DFT results

LDA predicts that ordered Mg0.5Zn0.5Cl2 (P-4m2) has a bulk modulus B_0 of 34 GPa.
MS2 predicts that Sr2ZrHfO6 (P4/mmm) (at 4 GPa) has a theoretical electronic band gap of 3.81 eV.
PBE gives LiTaS3 (R3c) a cell volume per atom of 19.3 Å³ per atom.
rev-vdW-DF2 gives Sn3PtSe8 (C2/m) (+1% biaxial strain in the (001) plane, other dimensions held) a theoretical lowest direct bandgap of 0.717 eV.